{"formula": "beta-quartz silicon(IV) oxide", "xc": "MS2", "mean electron mass [electron masses]": 0.52, "measured": "SiO2 (amorphous): electron mass = 0.5 m_e (film, tunnelling effective mass, thermally grown thin oxide, Fowler-Nordheim tunnelling)"}
{"formula": "GeBiSbTe₄", "sg": "R3m, no. 160", "case": "[11̄00] axis strained uniaxially by +1.6%", "xc": "LDA", "energy relative to the unstrained cell [meV/atom]": 1.049, "uniaxial stress, positive in tension [GPa]": 0.633}